DFT results

Interstitial sodium at the 30° Shockley partial with an zinc core in ZnTe (No. 216) (Burgers vector 1/6⟨112⟩, line along ⟨110⟩, glide plane (111), core structure: glide set, unreconstructed, one defect per 17.3 Å of line) was studied in r2SCAN meta-GGA, where its dNN(Na), bulk, q = +1 equals 2.83 angstrom and its Lowdin charge of Na, bulk defect in charge state +1 equals 0.57 e.
Within r2SCAN meta-GGA, substitutional Na on the Al site at a mixed-type threading dislocation with b = a + c in AlN (No. 186) (Burgers vector 1/3⟨11-23⟩, line along [0001], glide plane (1-100), lowest core structure found, one defect per 10.0 Å of line) is found to have a Na nearest-neighbour distance at the dislocation core (q = -2) of 2.29 angstrom, a net atomic charge of Na at the dislocation core from Löwdin population analysis, charge state -2 of 0.82 e, a lowest-energy site to core center distance (q = -2) of 3.3 angstrom and a ΔV/V (Voronoi) of its most favorable site in the clean core (q = -2) of 12.3 %.